formula & symmetry & system & theory & remark & result \\
\hline
GaAlBSb3 & Cm & - & GGA-PBEsol & - & wavenumber of the lowest-lying optical phonon at the Brillouin zone centre (negative if imaginary) 54.34 cm-1 \\
Pb2 Se2 Te1 Zn1 & I-4m2 & - & AM05 & - & wavenumber of the lowest-lying optical phonon at the Brillouin zone centre (negative if imaginary) -27.94 cm-1 \\
CoNi2Al8 & P-1 & - & GGA-PBEsol & doubtful: it relaxed to a cell whose proportions differ from the given one's by over 8% & wavenumber of the lowest-lying optical phonon at the Brillouin zone centre (negative if imaginary) 84.11 cm-1 \\
C10H24Cu2N4O8 & P-1 & at 2 GPa & rVV10 & not the ground state; doubtful & wavenumber of the lowest-lying optical phonon at the Brillouin zone centre (negative if imaginary) 70.83 cm-1 \\
Ge7 Pb1 & P-4m2 & - & PET-OMat-S (machine-learned potential) & - & wavenumber of the lowest-lying optical phonon at the Brillouin zone centre (negative if imaginary) 38.47 cm-1 \\
Cd4 Hg1 S6 Zn1 & P3m1 & - & PET-OMAD-S (machine-learned potential) & - & wavenumber of the lowest-lying optical phonon at the Brillouin zone centre (negative if imaginary) 21.11 cm-1 \\
Ca1 H6 Ti1 & R-3 & - & DFT-LDA & - & wavenumber of the lowest-lying optical phonon at the Brillouin zone centre (negative if imaginary) -1323 cm-1 \\
Mg2ZrGeN4 & P2/m & - & PET-OMat-S (machine-learned potential) & - & wavenumber of the lowest-lying optical phonon at the Brillouin zone centre (negative if imaginary) -140.5 cm-1 \\
CaScSb2 & I4/mmm & - & r²SCAN & - & wavenumber of the lowest-lying optical phonon at the Brillouin zone centre (negative if imaginary) -65.41 cm-1 \\
K3 Te4 V1 & I-43m & - & PET-OMAD-S (machine-learned potential) & - & wavenumber of the lowest-lying optical phonon at the Brillouin zone centre (negative if imaginary) 45.54 cm-1 \\
Au1 Cs1 Se2 Te1 & C2/c & - & GGA-PBEsol & - & wavenumber of the lowest-lying optical phonon at the Brillouin zone centre (negative if imaginary) 15.31 cm-1 \\
Al2 As1 In1 P2 & P3m1 & - & PET-MAD-S 1.6 (machine-learned potential) & - & wavenumber of the lowest-lying optical phonon at the Brillouin zone centre (negative if imaginary) 35.51 cm-1 \\
Nb2 Ti3 V2 & C2/m & - & MACE-MPA-0 (machine-learned potential) & - & wavenumber of the lowest-lying optical phonon at the Brillouin zone centre (negative if imaginary) 88.28 cm-1 \\
Cs1 H3 Sr1 & Pm-3m & - & GGA-PBEsol & - & wavenumber of the lowest-lying optical phonon at the Brillouin zone centre (negative if imaginary) 64.85 cm-1; one-third of the trace of the high-frequency dielectric tensor 3.449; direction-averaged n(0) 1.857; birefringence (ne − no) 0.000 \\
PdPt6 & R-3m & - & PET-OMat-S (machine-learned potential) & - & wavenumber of the lowest-lying optical phonon at the Brillouin zone centre (negative if imaginary) 61.23 cm-1 \\
Co1 Cu1 F6 Rh1 & P312 & - & PET-OMat-S (machine-learned potential) & - & wavenumber of the lowest-lying optical phonon at the Brillouin zone centre (negative if imaginary) 106.3 cm-1 \\
Fe1 Ge4 Nb3 Y2 & C222 & - & PET-OMat-S (machine-learned potential) & - & wavenumber of the lowest-lying optical phonon at the Brillouin zone centre (negative if imaginary) 90.50 cm-1 \\
FePd4Mn4 & C2/m & - & GGA-PBEsol & not the ground state & wavenumber of the lowest-lying optical phonon at the Brillouin zone centre (negative if imaginary) 83.30 cm-1 \\
Lu6 S1 Te2 & C2/m & - & PET-MAD-S 1.6 (machine-learned potential) & - & wavenumber of the lowest-lying optical phonon at the Brillouin zone centre (negative if imaginary) 39.85 cm-1 \\
Au8 Hf3 Ta1 & Immm & - & SevenNet-0 (machine-learned potential) & - & wavenumber of the lowest-lying optical phonon at the Brillouin zone centre (negative if imaginary) 15.25 cm-1 \\
C18H12N2O2 & P-1 & - & r²SCAN+D3(BJ) & - & wavenumber of the lowest-lying optical phonon at the Brillouin zone centre (negative if imaginary) 41.13 cm-1 \\
Hg1 Mg1 Pd2 Sr1 & I-4m2 & - & GGA-PBEsol & - & wavenumber of the lowest-lying optical phonon at the Brillouin zone centre (negative if imaginary) 72.57 cm-1 \\
LaAu2PdGa2 & P-3m1 & - & PET-OMat-S (machine-learned potential) & - & wavenumber of the lowest-lying optical phonon at the Brillouin zone centre (negative if imaginary) 51.69 cm-1 \\
Ba1 O4 Ru1 & I41/amd & - & SevenNet-l3i5 (machine-learned potential) & - & wavenumber of the lowest-lying optical phonon at the Brillouin zone centre (negative if imaginary) 63.11 cm-1 \\
Al1 B2 Ni2 & Cmmm & - & MACE-MPA-0 (machine-learned potential) & - & wavenumber of the lowest-lying optical phonon at the Brillouin zone centre (negative if imaginary) 101.9 cm-1 \\
Cd3In & Pm-3m & +2.4% biaxial strain in the (001) plane & r²SCAN & - & wavenumber of the lowest-lying optical phonon at the Brillouin zone centre (negative if imaginary) 41.38 cm-1 \\
BaNbB4 & P6/mmm & - & PET-OMat-S (machine-learned potential) & - & wavenumber of the lowest-lying optical phonon at the Brillouin zone centre (negative if imaginary) 109.3 cm-1 \\
Cu1 Ge2 La1 Zn1 & I-4m2 & - & vdW-DF-C09 & - & wavenumber of the lowest-lying optical phonon at the Brillouin zone centre (negative if imaginary) -35.90 cm-1 \\
C2 Se1 Sn1 Ta4 & P-6m2 & - & SevenNet-0 (machine-learned potential) & - & wavenumber of the lowest-lying optical phonon at the Brillouin zone centre (negative if imaginary) 35.00 cm-1 \\
Al3 As2 B3 Sb4 & P3m1 & - & GGA-PBEsol & - & wavenumber of the lowest-lying optical phonon at the Brillouin zone centre (negative if imaginary) 29.06 cm-1 \\
Cu1 Sc2 & I4/mmm & - & PET-OMat-S (machine-learned potential) & - & wavenumber of the lowest-lying optical phonon at the Brillouin zone centre (negative if imaginary) 144.1 cm-1 \\
C6H8As2O4S & P21/m & - & rVV10 & - & wavenumber of the lowest-lying optical phonon at the Brillouin zone centre (negative if imaginary) -946.9 cm-1 \\